Calculated properties

B2 VRu (Pm-3m), no spin by r²SCAN+rVV10 -> enthalpy of formation -0.28 eV/atom